Calculated properties

intermetallic Ni₂Al₃ (space group P-3m1, #164), interstitial O, with one nickel atom dislodged from its original site by r2SCAN + defect scattering theory (remark: not checked against measurements; less reliable, as a host atom has left its site) -> Δρ_0,avg/c in the dilute limit 30.4 μΩ cm per at.%, dilute-limit defect resistivity per at.% for current along a 25.9 μΩ cm per at.%, dilute-limit defect resistivity per at.% for current along c 39.5 μΩ cm per at.%